## α-cristobalite SiO2(101) with 4.9 Q³ silanols/nm², Hf atom (bonded to 4 I, and to O of the surface) of intact adsorbed HfI4, adsorbed at an areal density of 0.61/nm²
r2SCAN ΔSCF on r2SCAN+rVV10 geometries results
remark: not checked against measurements; less sure for a transition metal in a compound
core-level Hf 4f7/2 binding-energy shift (relative to Hf bonded to 4 I in gaseous HfI4): -0.57 eV
initial-state part of the Hf 4f7/2 shift (relative to Hf bonded to 4 I in gaseous HfI4): -0.01 eV
final-state (screening) part of the Hf 4f7/2 shift (relative to Hf bonded to 4 I in gaseous HfI4): -0.56 eV

## non-crystalline Si3N4 with 4.3 surface NH2 and 4.3 surface NH per square nanometer, reaction N-H* + MoO2Cl2 → N-MoO2Cl* + HCl at a full inhibitor layer of dichlorodimethylsilane (bound by SiMe2Cl2 + H* → SiC2H6Cl* + HCl; 2.6 per nm²), less one molecule per cell,, 1.16 nm² of surface per supercell
r2SCAN+rVV10 results
remark: not checked against measurements; from a constrained structure, not a true saddle; its edge-sharing tetrahedra may be unusually reactive; one patch of a glass that a learned potential made; the products lie above the transition state; the slab has a lower form
transition-state energy (relative to the separated reactants): -0.58 eV

## Mg solute at the (10-12)[1-210] STGB in hcp Ru, substitutional at Ru site, 2.92 solute atoms/nm²
LAK + Landauer transport results
remark: the same calculation in r2SCAN missed its lab check on pure metals' clean boundaries; may not be converged
specific resistance added to the clean boundary's: 0.074 fΩ m²
specific resistance: 0.624 fΩ m²
mean electron reflection probability: 52.1 %
Landauer conductance per area: 0.8355 ×10¹⁵ S/m²

## amorphous InGaZnO4 of low density (5.24 g/cm³), In atom (bonded to 4 O at 2.01 to 2.11 Å), defect-free, quenched sample 4
r2SCAN with semicore states results
remark: such values missed their lab check, which had only other elements; a learned potential made the glass; the sign means little, as η is near 1
quadrupole coupling C_Q of ¹¹⁵In: 319 MHz

## gaseous MnI(CO), name: carbonyliodomanganese
ωB97M-V//ωB97X-D3(BJ) results
ground-state spin multiplicity: 5

## Cr(NO3)(H2O)5²⁺ (aq), octahedral, quartet, ligand bound by 1 O; ligand, in any protonation state: nitrate
B3LYP-D4/C-PCM with no outer waters results
bond length from Cr to the ligand's O: 1.971 Å
shortest bond length from Cr to water: 1.984 Å
longest bond length from Cr to water: 2.005 Å

## cyclo[CH(O)CHCHCHCH] adsorbed on Mo(321)
rev-vdW-DF2 results
net Bader charge on the adsorbate: -1.58 e
work function change on adsorption (one adsorbate per 1.11 nm²): -0.40 eV
highest harmonic wavenumber of the adsorbate: 3049 cm-1

## Ti(NH2)Cl3* → Ti(NH)Cl3* + H* on N/Ti-terminated TiN(100)
RPBE//rev-vdW-DF2 results
activation barrier from the adsorbed reactant: 1.47 eV

## dissociation of adsorbed SiI3N(CH3)2 into adsorbed N(CH3)2 and SiI3 on the Si-terminated NbSi2(10-12) surface
RPBE//rev-vdW-DF2 results
remark: only an estimate, as no saddle converged; further bonds break past the saddle
energy of the transition state relative to the gas-phase reactant: 0.75 eV

## (001)-oriented silicon (2×1 surface, bare apart from the active site), band of the twist of SiH2 bonded to two Si (mixed with the motion of the slab's own bonds; one mode per cell) at the reacting site before the step SiH2* → Si* + H2(g) (bridging the two atoms of one dimer (Si and Si)), computational cell 2.4 nm² in area
PBEsol results
remark: not checked against measurements; rough, from few k-points
infrared intensity (per cell, summed over both in-plane directions): 2.2 km/mol

## the first intermediate in the aqueous cleavage of the Si-Si bond of SiH(SiH3)2-SiH3 (a cluster model of silicon) by water (helped by ethylenediamine), 3 further explicit waters, etchant at 1 mol/L, associative path; at this point: adduct
B3LYP-D4/C-PCM results
Si-Si distance (bond to the leaving group): 2.343 Å
Si-O distance (new bond): 1.889 Å
angle between the new bond and the bond to the leaving group: 97 degrees

## B33 HfNi in Cmcm, r2SCAN structure, axes a < c < b
HSE06 results
mean Fermi velocity: 5.18 ×10⁵ m/s

## gas-phase dissociative electron attachment e⁻ + TiF2(NMe2)2 → TiF2(NMe2) + NMe2⁻
B2GP-PLYP-D3(BJ)//ωB97X-D3(BJ) results
remark: not checked against measurements
thermochemical threshold energy at 0 K: 2.87 eV

## an O vacancy in amorphous Ga2O3, mean over samples
HSE06 (relaxed in HSE06) + transition-state theory with r2SCAN prefactors results
remark: a learned potential made the glass; not checked against measurements
log10 of the defect's diffusivity in cm²/s (at 100 °C, Fermi level at the conduction band minimum, with trapping at charge 0): -33.1
log10 of the defect's diffusivity in cm²/s (at 200 °C, Fermi level at the conduction band minimum, with trapping at charge 0): -26.3
log10 of the defect's diffusivity in cm²/s (at 300 °C, Fermi level at the conduction band minimum, with trapping at charge 0): -21.8
log10 of the defect's diffusivity in cm²/s (at 400 °C, Fermi level at the conduction band minimum, with trapping at charge 0): -18.6

## reaction TaH3(cyclo[CCHCHCHCH])(Cp)* → TaH3(Cp)* + cyclo[CCHCHCHCH]* on Si-terminated TaSi2(10-12)
r2SCAN+rVV10//rev-vdW-DF2 results
remark: this method puts whole depositions too far uphill; the surface itself rearranges
reaction energy (each species adsorbed separately): -0.79 eV

## bare Cu2O(111), reaction HfCl4 → HfCl3* + Cl* (dissociative adsorption), 1.24 nm² cell
r2SCAN+rVV10 results
remark: the reference surface relaxed to a lower form
zero-point correction to the activation barrier (from the adsorbed state): -0.01 eV
zero-point correction to the transition-state energy (relative to the separated reactants): -0.02 eV
zero-point correction to the adsorption energy before reaction: 0.00 eV
zero-point correction to the reaction energy (from the separated reactants to the product): -0.01 eV